DFT results

We ran r²SCAN on SnCSi (space group Imm2) and found that its mean atomic volume is 17.1 A^3/atom.

We ran SevenNet-l3i5 (machine-learned potential) on chalcopyrite MgSnP2 (+3.6% [110] uniaxial strain) and found that its mean atomic volume is 25.8 A^3/atom.

When FrTl2NbSe4 (space group I-42m) is calculated with mBEEF, the mean atomic volume is 37.3 A^3/atom.

We ran TM on BaZnGa3 (space group I-4m2) and found that its mean atomic volume is 21.2 A^3/atom.

When TiTa2Nb3 (space group P4/mmm) is calculated with PBEsol, the mean atomic volume is 17.4 A^3/atom.

When Ga7P2As2Sb3 (space group I-4m2) is calculated with PBEsol, the mean atomic volume is 24.3 A^3/atom.

When Ba4Nb2O9 (space group P6_3/m) is calculated with r²SCAN+D3(BJ), the mean atomic volume is 17.5 A^3/atom.

We ran LDA on InH3 (space group Immm) and found that its mean atomic volume is 11.0 A^3/atom.

When BaHfBi2 (space group R-3m) ((0001) biaxial strain, ε = +1%) is calculated with r²SCAN, the mean atomic volume is 34.6 A^3/atom.

When Ni3Ga2Zn (space group P-3m1) is calculated with LDA, the mean atomic volume is 11.4 A^3/atom.

When alpha-N (space group Pa-3) is calculated with rVV10 (remark: doubtful: two programs disagree under rVV10), the mean atomic volume is 20.3 A^3/atom.

We ran PBEsol on CaAuF5 (space group P-1) and found that its mean atomic volume is 17.5 A^3/atom.

We ran HSE06 on AcLuS3 (space group Cmcm) and found that its mean atomic volume is 24.8 A^3/atom.

We ran PBEsol on CuHg2AlTeS3 (space group P1) and found that its mean atomic volume is 23.4 A^3/atom.

We ran LDA on K2NaInI4 (space group P2/m) (+1.5% [010] uniaxial strain) and found that its mean atomic volume is 37.8 A^3/atom.

We ran r²SCAN on ScZn2Al3 (space group P6/mmm) and found that its mean atomic volume is 17.1 A^3/atom.